Ga5NP3As (No. 44); r²SCAN0; computed direct gap Eg,dir 2.142 eV
scheelite ZrGeO4, (001) face, film thickness 10.5 Å; DFT (PBE); conduction band minimum below the vacuum level 3.58 eV
AlScN2 (No. 59), (010) face, film thickness 10.9 Å; DFT (PBEsol); IP 4.04 eV
HfN (No. 194), neutral Vac_N center, Hf-rich case, periodic cell with 36 atoms; DFT (PBEsol); formation enthalpy -0.11 eV